Relaxed structures from a DFT study of interstitial V at the perfect 60° dislocation in Si (Fd-3m)

They can include metastable forms and reference structures, such as a clean host or a free molecule. Learned potentials proposed many of the starting structures, and made any amorphous part.

The defect in the dipole's cell (Si576V, charge +1, net moment 4 μB), relaxed in r2SCAN:
577
Lattice="18.2425 -18.9558 -1.0481 21.6862 18.9558 0.6063 0 0 15.3992" pbc="T T T"
Si 23.775 -0.358 -0.21
Si 25.94 0.482 -0.189
Si 17.62 -2.76 -0.063
Si 24.205 -2.719 -0.052
Si 19.821 -16.201 0.008
Si 22.107 -15.403 0.021
Si 20.043 -6.728 0.05
Si 15.472 -3.598 0.006
Si 22.04 -3.585 -0.035
V 26.576 -2.047 0.003
Si 15.483 -15.432 0.065
Si 15.635 -13.081 0.134
Si 22.273 -13.034 0.07
Si 17.842 -12.251 0.087
Si 24.547 -12.273 0.111
Si 17.887 -9.892 0.106
Si 24.594 -9.878 0.108
Si 20.099 -9.09 0.081
Si 13.498 -6.833 0.144
Si 26.85 -6.656 0.12
Si 15.639 -5.951 0.086
Si 22.261 -5.943 0.05
Si 29.119 -3.322 0.149
Si 11.297 -3.179 0.142
Si 13.54 -9.151 0.174
Si 26.852 -9.082 0.166
Si 29.098 -5.768 0.194
Si 11.34 -9.88 0.341
Si 10.89 -0.932 0.33
Si 31.555 -2.627 0.358
Si 32.237 -0.32 0.448
Si 9.127 -6.142 0.481
Si 38.796 -0.425 0.511
Si 34.511 0.401 0.517
Si 6.913 -6.782 0.603
Si 9.143 -3.856 0.586
Si 34.949 2.736 0.728
Si 4.99 -2.746 0.754
Si 30.798 3.847 0.897
Si 33.026 6.771 0.879
Si 5.434 -0.411 0.968
Si 7.708 0.309 1.037
Si 1.146 0.412 0.972
Si 30.81 6.132 1.001
Si 29.058 0.925 1.148
Si 8.399 2.618 1.133
Si 28.597 9.868 1.14
Si 28.643 3.171 1.343
Si 10.84 3.288 1.341
Si 10.841 5.741 1.296
Si 26.438 6.818 1.336
Si 13.089 9.056 1.315
Si 26.398 9.137 1.306
Si 24.302 13.068 1.348
Si 17.674 5.913 1.432
Si 24.295 5.941 1.393
Si 13.093 6.631 1.359
Si 19.884 6.713 1.431
Si 19.835 9.075 1.4
Si 15.344 9.859 1.374
Si 22.047 9.879 1.376
Si 22.097 12.238 1.394
Si 15.395 12.253 1.372
Si 17.668 13.02 1.412
Si 24.458 15.419 1.417
Si 15.618 2.725 1.494
Si 22.297 2.76 1.54
Si 17.824 3.548 1.514
Si 24.45 3.585 1.484
Si 17.838 15.387 1.462
Si 20.122 16.188 1.474
Si 13.971 -0.458 1.674
Si 20.525 -0.407 1.723
Si 16.108 0.389 1.662
Si 22.696 0.422 1.734
Si 27.205 -0.257 1.817
Si 18.758 -15.399 1.945
Si 18.743 -3.57 1.88
Si 14.373 -2.808 1.926
Si 20.923 -2.753 1.881
Si 16.521 -16.237 1.969
Si 18.928 -13.039 2.002
Si 21.168 -12.238 1.996
Si 21.219 -9.87 2.006
Si 16.794 -9.099 2.036
Si 23.459 -9.084 2.024
Si 16.735 -6.746 2.011
Si 23.424 -6.702 1.99
Si 18.92 -5.93 1.967
Si 25.668 -5.902 2.025
Si 12.362 -3.908 2.046
Si 25.55 -3.524 1.971
Si 14.576 -12.262 2.067
Si 14.61 -9.925 2.095
Si 27.976 -9.925 2.112
Si 30.238 -6.629 2.139
Si 12.434 -6.19 2.122
Si 27.837 -2.627 2.099
Si 32.526 -5.884 2.245
Si 10.236 -9.162 2.305
Si 32.655 -3.499 2.284
Si 34.998 -2.761 2.348
Si 31.178 0.714 2.27
Si 10.229 -6.862 2.366
Si 35.504 -0.43 2.438
Si 8.124 -2.952 2.546
Si 37.773 0.381 2.455
Si 5.865 -5.963 2.551
Si 5.937 -3.637 2.647
Si 33.958 3.616 2.671
Si 10.844 -0.899 2.775
Si 31.753 2.941 2.764
Si 34.056 5.946 2.775
Si 2.189 -0.398 2.897
Si 4.477 0.405 2.936
Si 8.566 -0.67 2.958
Si 4.952 2.742 2.994
Si 29.716 6.831 2.976
Si 29.697 9.133 3.036
Si 7.298 3.463 3.059
Si 7.419 5.854 3.093
Si 27.55 6.052 3.243
Si 9.708 6.595 3.197
Si 11.965 9.894 3.223
Si 25.308 9.936 3.225
Si 12.146 2.623 3.322
Si 14.284 5.875 3.306
Si 16.518 6.691 3.344
Si 23.188 6.729 3.318
Si 16.483 9.071 3.309
Si 23.137 9.084 3.293
Si 18.72 9.86 3.325
Si 18.775 12.228 3.335
Si 25.345 12.262 3.258
Si 21.015 13.029 3.33
Si 25.555 2.809 3.426
Si 14.392 3.493 3.384
Si 21.167 3.565 3.448
Si 27.646 3.727 3.375
Si 21.003 5.922 3.362
Si 21.192 15.389 3.389
Si 23.435 16.22 3.371
Si 12.686 0.305 3.502
Si 18.987 2.75 3.46
Si 17.215 -0.423 3.629
Si 19.377 0.404 3.624
Si 23.905 -0.384 3.676
Si 26.063 0.5 3.717
Si 22.102 -3.557 3.815
Si 17.628 -2.766 3.797
Si 24.312 -2.728 3.834
Si 19.821 -16.197 3.859
Si 15.468 -15.431 3.901
Si 22.103 -15.396 3.87
Si 22.271 -13.03 3.92
Si 17.84 -12.252 3.935
Si 20.1 -9.086 3.929
Si 20.048 -6.722 3.896
Si 15.639 -5.957 3.941
Si 22.261 -5.924 3.898
Si 15.483 -3.603 3.851
Si 11.219 -2.999 3.856
Si 15.63 -13.077 3.972
Si 24.544 -12.27 3.959
Si 17.888 -9.891 3.954
Si 24.593 -9.877 3.958
Si 26.851 -9.085 4.019
Si 13.511 -6.873 4.049
Si 26.844 -6.662 3.978
Si 29.098 -5.786 4.038
Si 29.135 -3.337 4.035
Si 13.543 -9.183 4.053
Si 11.337 -9.904 4.197
Si 31.542 -2.638 4.198
Si 32.066 -0.298 4.213
Si 9.136 -6.096 4.318
Si 34.41 0.412 4.326
Si 6.923 -6.755 4.445
Si 9.134 -3.798 4.411
Si 38.807 -0.431 4.366
Si 5.016 -2.748 4.62
Si 34.925 2.737 4.562
Si 33.015 6.744 4.737
Si 1.134 0.418 4.817
Si 30.801 3.787 4.772
Si 5.535 -0.423 4.858
Si 30.801 6.085 4.863
Si 7.879 0.288 4.975
Si 8.431 2.624 4.993
Si 28.6 9.893 4.984
Si 26.424 6.861 5.132
Si 26.394 9.171 5.127
Si 10.854 3.296 5.2
Si 10.846 5.746 5.15
Si 24.294 5.95 5.241
Si 13.097 6.633 5.211
Si 13.091 9.057 5.167
Si 15.345 9.858 5.226
Si 22.048 9.878 5.226
Si 15.397 12.25 5.225
Si 22.099 12.239 5.246
Si 24.309 13.064 5.209
Si 15.607 2.724 5.341
Si 28.716 2.986 5.328
Si 24.442 3.596 5.336
Si 17.671 5.909 5.283
Si 19.883 6.71 5.283
Si 19.836 9.074 5.251
Si 17.669 13.016 5.263
Si 17.841 15.38 5.314
Si 24.474 15.418 5.28
Si 20.122 16.184 5.323
Si 22.296 2.759 5.382
Si 17.821 3.542 5.364
Si 13.839 -0.504 5.496
Si 16.004 0.377 5.497
Si 22.704 0.415 5.55
Si 20.543 -0.413 5.557
Si 18.756 -3.573 5.732
Si 20.937 -2.76 5.718
Si 27.245 -0.316 5.692
Si 16.506 -16.233 5.811
Si 18.75 -15.403 5.794
Si 21.164 -12.242 5.848
Si 23.414 -6.708 5.837
Si 18.928 -5.931 5.818
Si 12.289 -3.739 5.809
Si 25.537 -3.51 5.789
Si 14.375 -2.811 5.763
Si 18.924 -13.042 5.852
Si 14.594 -12.276 5.923
Si 21.215 -9.874 5.856
Si 16.8 -9.096 5.887
Si 23.454 -9.088 5.873
Si 16.745 -6.742 5.862
Si 12.386 -6.064 5.938
Si 25.648 -5.893 5.874
Si 27.783 -2.636 5.863
Si 14.628 -9.95 5.955
Si 27.976 -9.922 5.963
Si 30.237 -6.622 5.993
Si 10.239 -9.144 6.145
Si 32.525 -5.874 6.091
Si 32.657 -3.484 6.133
Si 10.22 -6.842 6.205
Si 34.998 -2.756 6.192
Si 35.465 -0.418 6.248
Si 31.37 0.657 6.227
Si 37.753 0.386 6.285
Si 5.882 -5.958 6.407
Si 8.185 -2.951 6.42
Si 29.092 0.886 6.409
Si 5.982 -3.628 6.512
Si 34 3.624 6.535
Si 31.813 2.939 6.636
Si 34.073 5.95 6.63
Si 2.169 -0.394 6.728
Si 4.438 0.417 6.746
Si 4.951 2.747 6.835
Si 29.707 6.851 6.815
Si 8.768 -0.727 6.915
Si 7.298 3.478 6.9
Si 7.418 5.864 6.938
Si 29.7 9.151 6.876
Si 9.707 6.601 7.047
Si 27.571 3.897 7.135
Si 27.501 6.179 7.059
Si 23.141 9.088 7.145
Si 11.965 9.899 7.073
Si 25.326 9.913 7.086
Si 25.362 12.249 7.114
Si 12.148 2.592 7.18
Si 14.388 3.482 7.236
Si 14.281 5.867 7.157
Si 21.011 5.92 7.211
Si 16.514 6.686 7.194
Si 23.195 6.736 7.169
Si 16.481 9.065 7.158
Si 18.717 9.859 7.174
Si 18.773 12.225 7.185
Si 21.011 13.026 7.179
Si 21.186 15.385 7.237
Si 23.421 16.224 7.213
Si 18.99 2.749 7.309
Si 25.558 2.8 7.257
Si 21.173 3.56 7.296
Si 17.214 -0.419 7.443
Si 12.749 0.278 7.424
Si 23.818 -0.399 7.513
Si 19.388 0.402 7.451
Si 25.955 0.45 7.517
Si 17.621 -2.761 7.636
Si 19.822 -16.201 7.708
Si 22.107 -15.403 7.721
Si 20.046 -6.724 7.749
Si 22.257 -5.926 7.747
Si 15.473 -3.599 7.705
Si 22.101 -3.561 7.663
Si 24.307 -2.737 7.678
Si 15.482 -15.432 7.765
Si 15.635 -13.081 7.833
Si 22.272 -13.035 7.77
Si 17.841 -12.251 7.787
Si 24.547 -12.272 7.811
Si 17.888 -9.892 7.805
Si 24.593 -9.877 7.808
Si 20.099 -9.087 7.781
Si 13.498 -6.833 7.844
Si 26.842 -6.649 7.821
Si 15.64 -5.951 7.785
Si 29.101 -3.306 7.836
Si 11.297 -3.179 7.841
Si 13.54 -9.151 7.873
Si 26.849 -9.077 7.867
Si 29.096 -5.761 7.886
Si 11.34 -9.88 8.041
Si 31.545 -2.631 8.05
Si 10.89 -0.932 8.03
Si 32.232 -0.322 8.146
Si 9.127 -6.142 8.181
Si 38.797 -0.425 8.21
Si 34.507 0.4 8.215
Si 6.913 -6.782 8.303
Si 9.142 -3.856 8.286
Si 34.949 2.734 8.427
Si 4.99 -2.746 8.454
Si 30.793 3.846 8.595
Si 33.025 6.77 8.578
Si 5.434 -0.411 8.667
Si 7.708 0.309 8.737
Si 1.146 0.412 8.672
Si 30.809 6.131 8.7
Si 8.398 2.618 8.832
Si 28.597 9.868 8.84
Si 29.044 0.919 8.856
Si 28.638 3.167 9.037
Si 10.839 3.287 9.041
Si 10.841 5.74 8.996
Si 26.436 6.821 9.035
Si 13.091 9.054 9.014
Si 26.397 9.139 9.007
Si 24.303 13.069 9.047
Si 17.674 5.913 9.13
Si 24.293 5.942 9.094
Si 13.094 6.629 9.059
Si 19.883 6.715 9.126
Si 19.835 9.077 9.098
Si 15.345 9.858 9.073
Si 22.047 9.88 9.075
Si 22.097 12.238 9.094
Si 15.397 12.252 9.071
Si 17.669 13.019 9.112
Si 24.458 15.42 9.117
Si 15.617 2.725 9.193
Si 22.301 2.756 9.236
Si 17.823 3.548 9.211
Si 24.451 3.59 9.172
Si 17.842 15.387 9.161
Si 20.125 16.188 9.174
Si 13.97 -0.458 9.372
Si 20.528 -0.412 9.422
Si 16.107 0.389 9.359
Si 22.701 0.414 9.421
Si 27.183 -0.287 9.466
Si 18.757 -15.399 9.645
Si 18.748 -3.57 9.576
Si 25.538 -3.498 9.637
Si 14.373 -2.808 9.624
Si 20.93 -2.759 9.561
Si 16.521 -16.237 9.668
Si 18.928 -13.039 9.701
Si 21.167 -12.239 9.696
Si 21.218 -9.872 9.705
Si 16.794 -9.099 9.736
Si 23.456 -9.083 9.722
Si 16.735 -6.746 9.711
Si 23.417 -6.703 9.683
Si 18.919 -5.93 9.666
Si 25.65 -5.884 9.721
Si 12.362 -3.908 9.746
Si 27.779 -2.605 9.686
Si 14.576 -12.262 9.766
Si 14.61 -9.926 9.794
Si 27.975 -9.925 9.808
Si 30.237 -6.63 9.828
Si 12.435 -6.19 9.822
Si 32.525 -5.885 9.943
Si 10.236 -9.163 10.004
Si 32.656 -3.499 9.973
Si 34.999 -2.761 10.044
Si 31.169 0.714 9.965
Si 10.229 -6.862 10.066
Si 35.504 -0.43 10.135
Si 8.124 -2.951 10.246
Si 37.773 0.381 10.154
Si 5.865 -5.962 10.251
Si 5.937 -3.636 10.347
Si 33.957 3.615 10.369
Si 10.844 -0.899 10.475
Si 31.753 2.938 10.459
Si 34.055 5.945 10.474
Si 2.189 -0.398 10.597
Si 4.478 0.405 10.636
Si 8.566 -0.67 10.658
Si 4.952 2.742 10.694
Si 29.716 6.83 10.675
Si 29.697 9.132 10.736
Si 7.298 3.463 10.759
Si 7.419 5.854 10.792
Si 27.549 6.053 10.941
Si 9.707 6.595 10.896
Si 11.965 9.894 10.919
Si 25.308 9.938 10.925
Si 12.146 2.623 11.021
Si 14.285 5.875 11.005
Si 16.518 6.691 11.043
Si 23.186 6.733 11.016
Si 16.483 9.071 11.008
Si 23.136 9.086 10.993
Si 18.721 9.86 11.024
Si 18.775 12.228 11.034
Si 25.344 12.263 10.958
Si 21.015 13.029 11.03
Si 25.552 2.807 11.114
Si 14.392 3.493 11.082
Si 21.162 3.573 11.134
Si 27.642 3.727 11.067
Si 21 5.928 11.057
Si 21.193 15.389 11.089
Si 23.435 16.22 11.071
Si 12.687 0.304 11.201
Si 18.984 2.752 11.157
Si 17.212 -0.423 11.326
Si 19.372 0.405 11.316
Si 23.898 -0.378 11.372
Si 26.062 0.494 11.384
Si 15.482 -3.604 11.55
Si 22.094 -3.559 11.506
Si 17.628 -2.766 11.49
Si 24.298 -2.723 11.516
Si 19.821 -16.197 11.559
Si 15.467 -15.431 11.601
Si 22.103 -15.396 11.57
Si 22.271 -13.03 11.619
Si 17.84 -12.252 11.634
Si 20.099 -9.087 11.628
Si 20.046 -6.722 11.595
Si 15.638 -5.958 11.641
Si 22.259 -5.925 11.593
Si 29.143 -3.343 11.609
Si 11.22 -2.999 11.555
Si 15.629 -13.077 11.671
Si 24.544 -12.269 11.658
Si 17.887 -9.892 11.654
Si 24.592 -9.877 11.654
Si 26.849 -9.082 11.714
Si 13.51 -6.874 11.749
Si 26.84 -6.657 11.663
Si 29.098 -5.789 11.728
Si 13.542 -9.185 11.753
Si 11.335 -9.906 11.896
Si 31.543 -2.638 11.885
Si 32.064 -0.297 11.904
Si 9.137 -6.096 12.018
Si 34.409 0.411 12.024
Si 6.923 -6.755 12.144
Si 9.135 -3.798 12.11
Si 38.807 -0.431 12.065
Si 5.016 -2.748 12.32
Si 34.924 2.736 12.26
Si 33.013 6.741 12.436
Si 1.134 0.418 12.516
Si 30.801 3.781 12.468
Si 5.535 -0.423 12.558
Si 30.798 6.081 12.562
Si 7.879 0.288 12.675
Si 8.431 2.625 12.693
Si 28.6 9.893 12.683
Si 10.847 5.746 12.849
Si 26.424 6.862 12.83
Si 26.394 9.172 12.827
Si 10.855 3.296 12.899
Si 24.294 5.954 12.938
Si 13.097 6.634 12.91
Si 13.09 9.059 12.866
Si 15.345 9.858 12.925
Si 22.048 9.879 12.926
Si 22.099 12.239 12.946
Si 15.396 12.25 12.924
Si 24.309 13.064 12.909
Si 15.606 2.725 13.041
Si 28.714 2.978 13.016
Si 24.435 3.599 13.019
Si 17.67 5.91 12.983
Si 19.882 6.71 12.982
Si 19.835 9.074 12.951
Si 17.669 13.015 12.962
Si 17.839 15.38 13.012
Si 24.474 15.419 12.981
Si 20.12 16.184 13.023
Si 22.282 2.779 13.071
Si 17.82 3.543 13.062
Si 13.838 -0.504 13.196
Si 16.003 0.377 13.195
Si 22.681 0.445 13.224
Si 20.532 -0.406 13.252
Si 18.748 -3.574 13.429
Si 25.516 -3.53 13.444
Si 20.926 -2.753 13.402
Si 27.263 -0.324 13.354
Si 16.506 -16.233 13.511
Si 18.75 -15.402 13.493
Si 21.165 -12.242 13.547
Si 23.415 -6.708 13.531
Si 18.927 -5.932 13.516
Si 12.289 -3.739 13.509
Si 14.375 -2.811 13.462
Si 27.86 -2.681 13.451
Si 18.924 -13.042 13.551
Si 14.593 -12.277 13.622
Si 21.215 -9.874 13.555
Si 16.799 -9.097 13.586
Si 23.456 -9.089 13.572
Si 16.743 -6.743 13.562
Si 12.386 -6.064 13.638
Si 25.655 -5.904 13.573
Si 14.627 -9.951 13.654
Si 27.977 -9.92 13.659
Si 30.236 -6.617 13.689
Si 10.24 -9.145 13.844
Si 32.523 -5.873 13.791
Si 32.648 -3.483 13.829
Si 10.22 -6.842 13.905
Si 34.994 -2.755 13.89
Si 35.464 -0.418 13.947
Si 31.376 0.654 13.925
Si 37.752 0.386 13.985
Si 5.882 -5.958 14.106
Si 8.185 -2.951 14.119
Si 29.095 0.879 14.111
Si 5.982 -3.628 14.211
Si 34 3.623 14.234
Si 31.812 2.939 14.335
Si 34.072 5.949 14.33
Si 2.169 -0.394 14.427
Si 4.438 0.417 14.446
Si 4.951 2.748 14.535
Si 29.709 6.85 14.514
Si 8.768 -0.727 14.615
Si 7.298 3.478 14.6
Si 7.418 5.865 14.637
Si 29.7 9.151 14.575
Si 9.708 6.602 14.745
Si 27.588 3.895 14.831
Si 27.502 6.179 14.756
Si 23.141 9.088 14.845
Si 11.965 9.902 14.772
Si 25.326 9.912 14.786
Si 25.362 12.249 14.814
Si 12.149 2.592 14.88
Si 14.389 3.483 14.936
Si 14.281 5.868 14.857
Si 21.009 5.922 14.912
Si 16.514 6.687 14.894
Si 23.195 6.734 14.869
Si 16.48 9.066 14.858
Si 18.717 9.858 14.875
Si 18.772 12.225 14.885
Si 21.01 13.026 14.88
Si 21.184 15.386 14.936
Si 23.42 16.225 14.913
Si 18.987 2.752 15.009
Si 25.559 2.833 14.95
Si 21.169 3.564 14.996
Si 17.211 -0.418 15.144
Si 12.749 0.278 15.125
Si 19.384 0.405 15.15
